[r²SCAN] Ta3Nb (Cmcm): lattice constant a = 6.625 Å, lattice constant b = 9.330 Å, lattice constant c = 4.672 Å, density = 14.62 g/cm³, mean distance to the nearest neighbour = 2.845 Å